Calculated properties

r2SCAN gives the Zr3Nb2Ga3C (11-22) surface [P63/mcm] a surface energy of 2.11 J/m2.
r2SCAN+rVV10 gives NaSnN [R3m] a formation energy of -0.21 eV/atom.
r2SCAN predicts that LaThRu2 [I-4m2] has a volume of 22.7 Å³/atom.
r2SCAN gives Zr2CO [R-3m] a bulk modulus of 209 GPa.
r2SCAN+rVV10 gives Cs2La2AsS2 [R-3m] a formation energy of -1.77 eV/atom.
r2SCAN+rVV10 predicts that the (111) surface of Cd30SnSe24S8 [P-43m] (remark: may be polar) has a surface energy of 0.82 J/m2.
HSE06+D3 gives LaCu3Se3 [Pnma] a theoretical least direct gap of 1.60 eV, a theoretical band gap with spin-orbit coupling of 1.43 eV, a density of 7.14 g/cm³ and an energy above competing phases of -3 meV/atom.
r2SCAN+U predicts that KMnW2O8 [P-1] has a theoretical least direct gap of 1.70 eV.